Computed values

r2SCAN gives BiLa3O12Sc4 [P1, triclinic] (ε_biax = -1% in the (001) plane) a lowest optical phonon at the zone centre (negative if imaginary) of 39.20 cm⁻¹, a mean electronic relative permittivity of 4.888 and a long-wavelength refractive index (mean over directions) of 2.211.

r2SCAN predicts that WMoO6 [R3m] (-1% uniaxial strain along [0001]) has a lowest optical phonon at the zone centre (negative if imaginary) of -60.37 cm⁻¹.

PET-OMAD-S (machine-learned potential) gives Ga2In2P3Sb [R3m, rhombohedral] a lowest optical phonon at the zone centre (negative if imaginary) of 40.60 cm⁻¹, a mean lattice thermal conductivity at 300 K of 18.50 W/(m K), a lattice thermal conductivity across the c axis at 300 K of 20.99 W/(m K) and a mean lattice thermal conductivity at 300 K with a single isotope of each element of 18.77 W/(m K).

r2SCAN gives GaMnSi [I4/mmm, tetragonal] (ε_biax = +2% in the (001) plane) a lowest optical phonon at the zone centre (negative if imaginary) of 87.62 cm⁻¹.

r2SCAN predicts that NiCu2Sn2 [P-6m2] (+3.6% shear strain between [1-100] and [0001]) has a lowest optical phonon at the zone centre (negative if imaginary) of 84.85 cm⁻¹.

PBEsol gives AlGaSe5 [I-4, tetragonal] (0.5 GPa) a lowest optical phonon at the zone centre (negative if imaginary) of 84.93 cm⁻¹, a mean electronic relative permittivity of 11.14, a long-wavelength refractive index (mean over directions) of 3.338 and a birefringence (extraordinary less ordinary index) of -0.740.

PBEsol predicts that GaNi [Cmcm, orthorhombic] has a lowest optical phonon at the zone centre (negative if imaginary) of 57.38 cm⁻¹.

HSE03 predicts that BeCl4Cu2 [I-42m, tetragonal] (8 GPa) has a lowest optical phonon at the zone centre (negative if imaginary) of 59.39 cm⁻¹.